Calculated properties

1. TaNbSb₂O₁₀ in Pm, monoclinic: PET-OMat-S+D3(BJ) (machine-learned potential) cell volume per atom 14.0 Å^3/atom
2. FeB-type manganese monoboride in Pnma, orthorhombic: DFT-LDA formation energy from the elements -0.57 eV per atom; vs experiment: formation enthalpy = -75.3 kJ/mol (298 K)